DFT results

At the r²SCAN with HSE06's shift level, amorphous Sb19Si14Ag5Se62 (remark: a learned potential made the glass; this method failed a lab check: Tauc gap, between like materials) shows a calculated optical band gap (Tauc) of 1.64 eV.
At the r²SCAN with HSE06's shift level, amorphous Al50Ba24Hf18La8 oxynitride with 22% N (remark: a learned potential made the glass) shows a calculated optical band gap (Tauc) of 4.03 eV and a refractive index n at λ = 633 nm of 1.923.
At the r²SCAN with HSE06's shift level, Ge₀.₅₁Nb₀.₃Si₀.₁₉Ox glass (remark: a learned potential made the glass) shows a calculated optical band gap (Tauc) of 4.88 eV and a refractive index n at λ = 633 nm of 1.736.
At the r²SCAN with HSE06's shift level, amorphous Ge36As34Te30 (remark: a learned potential made the glass; this method failed a lab check: Tauc gap, between like materials) shows a calculated optical band gap (Tauc) of 0.462 eV.
At the r²SCAN with HSE06's shift level, Al₀.₅₆Hf₀.₃₉Ti₀.₀₅Ox glass (remark: a learned potential made the glass) shows a calculated optical band gap (Tauc) of 4.64 eV and a refractive index n at λ = 633 nm of 1.906.
According to r²SCAN with HSE06's shift, Al₀.₄₈Y₀.₃₁Si₀.₂₁Ox glass (remark: a learned potential made the glass) has a calculated optical band gap (Tauc) of 6.10 eV and a refractive index n at λ = 633 nm of 1.721.
At the r²SCAN with HSE06's shift level, Ge₀.₅Se₀.₃₉Sb₀.₁₁ glass (remark: a learned potential made the glass; this method failed a lab check: Tauc gap, between like materials) shows a calculated optical band gap (Tauc) of 0.600 eV.
According to r²SCAN with HSE06's shift, silicon yttrium calcium oxynitride glass (Si₀.₅₅Y₀.₃₆Ca₀.₀₉O₀.₆₄₃N₀.₇₂₅) (remark: a learned potential made the glass) has a calculated optical band gap (Tauc) of 4.34 eV and a refractive index n at λ = 633 nm of 1.997.